{"formula": "interstitial O near the interface of Al2O3 on cation-terminated In0.5Ga0.5As(001)", "case": "6.0 Å into the In0.5Ga0.5As from interface 2, the lower cation-terminated (001) face of In0.5Ga0.5As against Al2O3, bonded to 1 As + 1 Ga + 1 In at charge +2, bonded to 2 Ga + 2 In at charge -2", "xc": "r2SCAN meta-GGA", "remark": "one site in one model; one charge is only metastable; its depth differs with its charge; the same calculation in HSE06 missed its lab check", "trap energy ET − EV for the +2/+1 transition, with respect to the In0.5Ga0.5As valence band [eV]": -0.09, "trap energy ET − EV for the +2/0 transition, with respect to the In0.5Ga0.5As valence band [eV]": -0.19, "trap energy ET − EV for the +1/0 transition, with respect to the In0.5Ga0.5As valence band [eV]": -0.30, "trap energy ET − EV for the 0/-2 transition, with respect to the In0.5Ga0.5As valence band [eV]": 0.76}